First-principles data

formula & space group & system & theory & typical distance from O to the nearest O [Å] & typical distance from O to the nearest Si [Å] & typical distance from O to the nearest Co [Å] & typical distance from Si to the nearest Si [Å] & typical distance from Si to the nearest Co [Å] & typical distance from Co to the nearest Co [Å] \\
\hline
Co$_2$Si & Pnma & randomly distributed O interstitials, 3.1 per 100 lattice sites, begun with parallel moments & DFT (PBEsol) & 4.41 & 1.79 & 1.99 & 3.02 & 2.26 & 2.47 \\